{"compound": "divanadium nitride", "space_group": "P-31m, no. 162", "system": "Ga in solid solution, chemical-potential range limited by precipitation of the pure elements or by vacancies forming spontaneously, without other compounds as competing phases", "method": "optB86b-vdW on r²SCAN geometries", "remark": "the same calculation in r2SCAN missed its lab check", "equilibrium activation energy of diffusion by V vacancies, from its most stable site (V-rich) [eV]": 5.24, "equilibrium activation energy of diffusion by V vacancies, from its most stable site (N-rich) [eV]": 3.59}